Computed values

Crystal	Space group	Case	Functional	Remark	Result
third transition state of the In-O bond rupture mechanism in the wet etching of In2O3 by aqueous HF2⁻ (cluster model InCl2(H2O)-OIn(OH)2(H2O))	-	3 further explicit waters, etchant at 1 mol/L, a path on which the metal first binds the new group; at this point: 2 H transfers	ωB97M-V/SMD//B3LYP-D4	-	Wiberg index of the scissile In–O bond to the leaving group 0.26; charge of the central In in Knizia's intrinsic atomic orbital scheme 1.36 e; intrinsic atomic orbital (IAO) charge of the departing oxygen -0.78 e
wurtzite AlN	P63mc, no. 186	N-site vacancy adjacent to a Hf-on-Al substitution (VN–HfAl), μ_tot(q = +2) = 0 μB, μ_tot(q = +1) = 1 μB	HSE06	the pair isn't bound at some charges; such barriers missed their lab check, and real ones can be far lower	activation barrier for capture of an electron at charge +2, Marcus model 1.42 eV; classical barrier to hole trapping by the defect in charge state +1, from configuration-coordinate curves 1.75 eV; non-radiative hole-capture barrier by Marcus theory, starting from charge state +1 1.52 eV
amorphous mixed oxide of indium, gallium and zinc in the atomic proportions 2:1:3	-	O atom (bonded to 1 In and 3 Zn; 2.45 Å from the defect) at an O vacancy with one H 3.7 Å away (charge +1; as H on metal; the missing O was bonded to 3 In and 2 Zn; the metals nearest to the vacant site are Zn at 2.2 Å, In at 2.2 Å, In at 2.3 Å, In at 2.5 Å and Zn at 2.5 Å)	r2SCAN	not checked against measurements; a learned potential made the glass; without the cell's charged background, about 0.2 eV higher per unit of positive charge; with the core hole its sign may differ	O 1s BE shift (initial state only) vs. mean O BE of the defect-free film -0.33 eV; change in the atom's initial-state O 1s binding energy on introducing the defect 0.28 eV
InGaZnO4 (R3m) with Si on 4% of the Ga sites (4.9×10²⁰ cm⁻³)	-	crystal with Ga and Zn in separate layers, periodic array of neutral dopants, at the undoped r2SCAN lattice, no spin-orbit coupling	TASK on r2SCAN geometries	not checked against measurements	Fermi level relative to the conduction band minimum in the rigid-band model of the undoped host with the same number of electrons 0.714 eV; density of states at the Fermi energy for a rigid-band model of the pristine host with equal electron density 1.2e+21 per eV per cm³